## orthorhombic Pt3Si (011) (#62)
the study of adsorption in BEEF-vdW (on RPBE's structures) results
BEEF-vdW error estimate for E_ads(O): 0.22 eV
BEEF-vdW error estimate for E_ads(C): 0.31 eV
BEEF-vdW ensemble standard deviation of E_ads(C) − E_ads(O): 0.45 eV

## rhombohedral Pd7Sc2Nb12Mo8Se8S32 (0001) (#160)
the study of adsorption in BEEF-vdW (on RPBE's structures) results
BEEF-vdW error estimate for E_ads(O): 0.06 eV
BEEF-vdW ensemble spread in ΔE_ads(OOH): 0.30 eV
Bayesian error estimate (BEEF-vdW) for the difference in oxygen and OOH adsorption energies: 0.25 eV

## trigonal KTa8C4Se8 (0001) (#164), slab: large
the study of adsorption in BEEF-vdW (on RPBE's structures) results
BEEF-vdW error estimate for E_ads(O): 0.13 eV

## rhombohedral Ag8BeAl7O16 (01-12) (#166), slab: large
the study of adsorption in BEEF-vdW (on RPBE's structures) results
BEEF-vdW error estimate for E_ads(O): 0.40 eV
BEEF-vdW ensemble spread in ΔE_ads(OOH): 0.30 eV
Bayesian error estimate (BEEF-vdW) for the difference in oxygen and OOH adsorption energies: 0.35 eV